Simulation summary

## Ti8CN3 [C222]
DFT-PBE results
atomic volume: 13 Å3/atom

## WMo2S6 [Cm]
PBE+D3(BJ) results
atomic volume: 17 Å3/atom